{"compound": "hydrogen interstitial in low-density a-InGaZnO4 with a density of 5.24 g cm⁻³", "system": "number of atoms: 168, sample index: 6", "method": "HSE06 + transition-state theory with r2SCAN prefactors", "remark": "a learned potential made the glass; the activation energy is too high, to judge by measurements", "log10 of the defect's diffusivity in cm²/s (at 100 °C, Fermi level at the conduction band minimum, with trapping at charge -1)": -20.9, "log10 of the defect's diffusivity in cm²/s (at 200 °C, Fermi level at the conduction band minimum, with trapping at charge -1)": -16.8, "log10 of the defect's diffusivity in cm²/s (at 300 °C, Fermi level at the conduction band minimum, with trapping at charge -1)": -14.1, "log10 of the defect's diffusivity in cm²/s (at 400 °C, Fermi level at the conduction band minimum, with trapping at charge -1)": -12.3}